DFT results

HSE06 on r²SCAN geometries gives the O atom (of those within 4 Å) whose 1s level changes most at an O vacancy holding two H (charge 0) in amorphous InGaZnO4 generated with a cooling rate of 3 K/ps (remark: such values missed their lab check; a learned potential made the glass; some sites include a lasting rearrangement of the glass) a site-averaged magnitude of C_Q for ¹⁷O (7 sites) of 4.82 MHz, a ¹⁷O C_Q magnitude (min of 7 sites) of 2.33 MHz, a 7-site maximum of the magnitude of C_Q = eQV_zz/h for O-17 of 6.44 MHz and a 1σ scatter of absolute ¹⁷O C_Q values over 7 sites of 1.68 MHz.